Computed values

formula, symmetry, expt., method, bulk modulus B [GPa]
Bi2TeS2, R-3m, -, DFT-r2SCAN, 22
germanium(II) sulfide (GeS), Cmcm, "GeS (alpha-SnS type, Pnma): bulk modulus 40.7 GPa", r²SCAN+D4, 26